{"formula": "CoMoTaTi", "sg": "Imm2, #44", "xc": "vdW-DF-cx", "electronic density of states near the Fermi level (within about 0.2 eV) [states/eV per atom]": 1.118, "average Fermi velocity [10⁵ m/s]": 2.546, "spin polarization around the Fermi energy [%]": 14.96, "highest spin magnetic moment among all atomic sites [μB]": 0.844}
{"formula": "CoFe6Mn", "sg": "P4/mmm, #123", "case": "under uniaxial strain of -1.5% in the [001] direction", "xc": "GGA-PBEsol", "electronic density of states near the Fermi level (within about 0.2 eV) [states/eV per atom]": 1.008, "spin polarization around the Fermi energy [%]": 32.22, "highest spin magnetic moment among all atomic sites [μB]": 2.255, "strain-induced change in total energy [meV atom⁻¹]": 1.443, "uniaxial stress (+ tensile, − compressive) [GPa]": -2.819}
{"formula": "La2LiMg4Pt", "sg": "Amm2, #38", "xc": "r²SCAN+SOC", "electronic density of states near the Fermi level (within about 0.2 eV) [states/eV per atom]": 0.554}
{"formula": "AlHf7N2", "sg": "Fm-3m, #225", "xc": "GGA-PBEsol", "electronic density of states near the Fermi level (within about 0.2 eV) [states/eV per atom]": 0.824, "Voigt–Reuss–Hill shear modulus [GPa]": 76.86, "VRH Young's modulus [GPa]": 199.1, "C11 [GPa]": 266.2, "C12 [GPa]": 109.9, "C44 [GPa]": 75.99}
{"formula": "Au2GaZn", "sg": "P63/mmc, #194", "xc": "vdW-DF3-opt2", "electronic density of states near the Fermi level (within about 0.2 eV) [states/eV per atom]": 0.200}
{"formula": "Ga2IrNi3Re2", "sg": "P-4m2, #115", "xc": "BEEF-vdW", "electronic density of states near the Fermi level (within about 0.2 eV) [states/eV per atom]": 1.045}
{"formula": "N2NbRuZr", "sg": "R3m, #160", "xc": "SG4", "electronic density of states near the Fermi level (within about 0.2 eV) [states/eV per atom]": 0.550}
{"formula": "Sr2RhCdN", "sg": "P4/mmm", "case": "+2% uniaxial strain along [001]", "xc": "WC", "electronic density of states near the Fermi level (within about 0.2 eV) [states/eV per atom]": 0.431}
{"formula": "BaCu2Sb2", "sg": "P4/nmm, #129", "xc": "DFT-LDA", "electronic density of states near the Fermi level (within about 0.2 eV) [states/eV per atom]": 0.362}
{"formula": "BaCu2MgP2", "sg": "P-3m1, #164", "xc": "r²SCAN", "electronic density of states near the Fermi level (within about 0.2 eV) [states/eV per atom]": 0.076}
{"formula": "Cu3O5Sr2", "sg": "Immm, #71", "xc": "r²SCAN-L", "electronic density of states near the Fermi level (within about 0.2 eV) [states/eV per atom]": 0.442}
{"formula": "CrPt5", "sg": "P4/mmm, #123", "case": "-1% (001) biaxial strain", "xc": "WC", "electronic density of states near the Fermi level (within about 0.2 eV) [states/eV per atom]": 1.181, "spin polarization around the Fermi energy [%]": 3.09, "highest spin magnetic moment among all atomic sites [μB]": 0.340}
{"formula": "AgAuK2Te2", "sg": "P-6m2, #187", "xc": "WC", "electronic density of states near the Fermi level (within about 0.2 eV) [states/eV per atom]": 0.030}
{"formula": "Bi2CrGa2", "sg": "Ibam, #72", "xc": "MGGAC", "electronic density of states near the Fermi level (within about 0.2 eV) [states/eV per atom]": 0.180, "spin polarization around the Fermi energy [%]": -16.14, "highest spin magnetic moment among all atomic sites [μB]": 2.425}
{"formula": "HfTi3P2", "sg": "I4mm", "xc": "GGA-PBEsol", "electronic density of states near the Fermi level (within about 0.2 eV) [states/eV per atom]": 0.544, "Voigt–Reuss–Hill shear modulus [GPa]": 90.43, "VRH Young's modulus [GPa]": 229.7, "C11 [GPa]": 242.3, "C12 [GPa]": 143.2, "C13 [GPa]": 98.58}
{"formula": "Ba4Pt", "sg": "Pm-3m, #221", "xc": "AM05", "electronic density of states near the Fermi level (within about 0.2 eV) [states/eV per atom]": 0.784}
{"formula": "Ni2AuIn2", "sg": "P3m1", "case": "at 8 GPa", "xc": "r²SCAN", "electronic density of states near the Fermi level (within about 0.2 eV) [states/eV per atom]": 0.472}
{"formula": "NbSbTi", "sg": "P4/nmm, #129", "xc": "r²SCAN+SOC", "electronic density of states near the Fermi level (within about 0.2 eV) [states/eV per atom]": 0.508}
{"formula": "SrYMg4Pt2", "sg": "Amm2", "case": "-1% uniaxial strain along [100]", "xc": "rev-vdW-DF2", "electronic density of states near the Fermi level (within about 0.2 eV) [states/eV per atom]": 0.595}
{"formula": "Au2Mo", "sg": "P6/mmm, #191", "xc": "rMGGAC", "electronic density of states near the Fermi level (within about 0.2 eV) [states/eV per atom]": 0.806, "average Fermi velocity [10⁵ m/s]": 3.600, "spin polarization around the Fermi energy [%]": 65.22, "highest spin magnetic moment among all atomic sites [μB]": 0.827}
{"formula": "BCo6Pb2", "sg": "P-62m, #189", "xc": "vdW-DF-cx", "electronic density of states near the Fermi level (within about 0.2 eV) [states/eV per atom]": 1.481, "spin polarization around the Fermi energy [%]": -73.12, "highest spin magnetic moment among all atomic sites [μB]": 1.169}
{"formula": "Al2TiW2", "sg": "P4/mbm, #127", "xc": "r²SCAN+SOC", "electronic density of states near the Fermi level (within about 0.2 eV) [states/eV per atom]": 0.311}
{"formula": "InRu2Y3", "sg": "P4/mmm, #123", "case": "under uniaxial strain of +2% in the [100] direction", "xc": "HSE", "electronic density of states near the Fermi level (within about 0.2 eV) [states/eV per atom]": 0.406, "strain-induced change in total energy [meV atom⁻¹]": 3.274, "uniaxial stress (+ tensile, − compressive) [GPa]": 2.699}
{"formula": "BCCo2Rh2Y4", "sg": "I4/mmm, #139", "xc": "GGA-PBEsol", "electronic density of states near the Fermi level (within about 0.2 eV) [states/eV per atom]": 0.777, "spin polarization around the Fermi energy [%]": -9.92, "highest spin magnetic moment among all atomic sites [μB]": 0.299}